## Ga₄HgP₄Se (R3m), Zn incorporated on the Ga sublattice (Zn_Ga)
a hydrogen-like model (on r2SCAN's band mass) results
remark: a hydrogen-like estimate
energy separation between the deepest defect level and the nearest band edge: 0.05 eV
acceptor level above the VBM: 0.05 eV

## scandium vanadium oxide (Sc₂V₃O₈) (C2/m), (311̄) slab
r²SCAN results
γ_surf: 1.19 J m⁻²

## intermetallic La₄PdIn₁₂ (Im3̄m)
r²SCAN results
total magnetic moment per atom: 0.00 Bohr magnetons per atom

## lithium scandium antimonide (LiScSb) (P4/nmm)
r2SCAN+rVV10 results
remark: the magnetic order is undecided
total magnetic moment per atom: 0.26 Bohr magnetons per atom